Computed values

| compound | space group | case | method | remark | result |
|---|---|---|---|---|---|
| TaNb$_2$Se$_6$H$_3$ | Cm, monoclinic | - | r2SCAN+rVV10 | doubtful: it includes the strain energy of another functional's geometry | energy relative to the composition-weighted average of TaSe$_2$H and NbSe$_2$H in their R3m forms -0.667 meV per atom |
| TlHSnF$_6$ | P1, triclinic | Nb substitutional on Sn, site fraction 1/4 | WC | doubtful: it includes the strain energy of another functional's geometry | energy of substitution -3.10 eV |